monoclinic TaTi₂GaO₈ (P2/c); r2SCANh; total magnetic moment per atom: 0.00 μB per atom
monoclinic MoZr₃N₅ (C2/m); r2SCAN; formation enthalpy: -1.50 eV per atom
tetragonal RuK₃O₃ (P4₂/mnm); r2SCAN; density ρ: 3.46 g cm⁻³; E_hull (compound itself excluded from the hull): -25 meV per atom; E_coh per atom: 3.87 eV per atom
tetragonal Al₄Ir₃Mn₄ (I4mm); r2SCAN; density ρ: 9.30 g cm⁻³; E_coh per atom: 5.01 eV per atom; density of states at the Fermi level: 0.415 per eV per atom
Y2Ge3N4 (Pma2); r2SCAN; average volume per atom: 14.8 A^3/atom
tetragonal Nb₅CrO₆ (I4/mmm); r2SCAN; largest atomic magnetic moment: 2.04 μ_B; spontaneous magnetization: 0.00 T; spin polarization ratio at the Fermi energy (absolute value): 0.00 %; ferromagnetic stabilization energy relative to the lowest competing magnetic order: -12.6 meV per magnetic atom
monoclinic In₄C₄PH₁₂ClF₁₂ (Cm); r2SCAN; formation enthalpy: -1.45 eV per atom
cubic Al₃Fe₂Si (Fd3̄m); r2SCAN; formation enthalpy: -0.26 eV per atom